Simulation summary

[DFT-r2SCAN] silver(I) fluoride (No. 194): lattice constant a = 3.155 Å, lattice constant c = 6.576 Å, density = 7.434 g/cm³, mean distance to the nearest neighbour = 2.454 Å, shortest distance between two atoms = 2.454 Å; vs observed: AgF (Fm-3m): density 7.076 g/cm³ (293 K)
[MACE-MPA-0 (machine-learned potential)] Sn₅SiN₈ (No. 6): volume = 15.9 Å³/atom
[DFT-PBEsol] nickel aluminate (No. 141), chromium atom occupying an aluminum lattice site (Cr_Al), on 1 of 8 sublattice sites (remark: doubtful: the smearing may have much effect on the result): net spin moment of the cell = 10.91 μB
[DFT-HSE06] SrSnS₃ (No. 148), vanadium atom occupying a tin lattice site, on 1 of 6 sublattice sites: lattice constant a = 6.742 Å, lattice constant c = 19.29 Å, mean distance from the doped site to its 6 nearest neighbours = 2.414 Å, change in volume per atom = -2.063 %